First-principles data

α-cristobalite SiO2(101) surface with 4.9 single silanol groups per nm², band of the Si-O stretch of OH bonded to Si (mixed with the motion of the slab's own bonds; bend of OH bonded to Si; the 2nd highest in wavenumber of 3 such; 2 modes per cell) at the reacting site after the step O-H* + Si(nPr)(OMe)3 → O-Si(OMe)3* + C3H8, 1.6 nm² cell by rev-vdW-DF2 (remark: not checked against measurements; the product may have lower forms) → IIR per cell (E ⊥ surface) 140 km/mol